Calculated properties

crystal  system  functional  remark  mean initial-state O 1s core-level shift (CLS) in binding energy vs. the same atoms without the defect [eV]
amorphous Ga-Zn oxide (Ga:Zn = 1:1)  18 O atoms (those within 4 Å of the defect) at an O vacancy with one H 2.4 Å away (charge -1; as H on metal; the missing O was bonded to 1 Ga and 2 Zn; the metals nearest to the vacant site are Ga at 1.4 Å, Zn at 1.6 Å, Zn at 1.7 Å, Ga at 3.3 Å and Ga at 3.4 Å)  r2SCAN  not checked against measurements; a learned potential made the glass; metals trap two of the electrons; without the cell's charged background, about 0.2 eV higher per unit of positive charge  -0.21
amorphous indium gallium oxide with an atomic In:Ga ratio of 2:1  11 non-hydroxyl O atoms (those within 4 Å of the defect) at interstitial H (charge -1; as a hydroxyl; nearest metals Ga at 2.5 Å, In at 2.7 Å, In at 2.8 Å, In at 3.0 Å and In at 3.1 Å)  r2SCAN  not checked against measurements; a learned potential made the glass; it may ionize in a larger cell; metals trap two of the electrons, and in HSE06 such forms are almost never as stable as charge +1; includes a lasting rearrangement of the glass; without the cell's charged background, about 0.2 eV higher per unit of positive charge  -0.20
Ga2O3 with an amorphous structure  14 non-hydroxyl O atoms (those within 4 Å of the defect) at interstitial H (charge +1; as a hydroxyl; nearest metals Ga at 2.3 Å, Ga at 2.4 Å, Ga at 2.7 Å, Ga at 2.7 Å and Ga at 3.0 Å)  r2SCAN  not checked against measurements; a learned potential made the glass; without the cell's charged background, about 0.2 eV higher per unit of positive charge  0.20